Crystal & Space group & Case & Functional & Remark & Enthalpy with the R-3 phase taken as zero [meV per atom] \\
\hline
Ge-I & - & at 2.5 GPa & Tersoff (force field) & - & -280.6 \\
monoclinic RuLaBa2O6 & No. 12 & at 5 GPa & WC & doubtful: it includes the strain energy of another functional's geometry & -0.130 \\